Simulation summary

NiCo6Pt (P-6m2) was studied in DFT-PBEsol, where its density equals 11.41 g/cm3, its average distance from each atom to its closest neighbor equals 2.447 Å, its a equals 5.031 Å, its cell parameter along the c axis equals 4.031 Å and its avg. NN distance at the Ni site (12 neighbors) equals 2.502 Å.

Tb2O2Se (I4/mmm) was studied in DFT-PBEsol, where its density equals 8.287 g/cm3, its average distance from each atom to its closest neighbor equals 2.425 Å, its a equals 3.791 Å, its cell parameter along the c axis equals 11.96 Å and its avg. NN distance at the Se site (22 neighbors) equals 3.535 Å.

ScGd₂O₂ (I4/mmm, #139) was studied in DFT-PBEsol, where its density equals 5.692 g/cm3, its average distance from each atom to its closest neighbor equals 2.558 Å, its a equals 3.849 Å, its cell parameter along the c axis equals 15.41 Å and its avg. NN distance at the Sc site (20 neighbors) equals 4.030 Å.

RuCuP (F-43m) was studied in DFT-r2SCAN, where its density equals 8.073 g/cm3, its average distance from each atom to its closest neighbor equals 2.355 Å, its a equals 5.439 Å and its avg. NN distance at the Cu site (4 neighbors) equals 2.355 Å.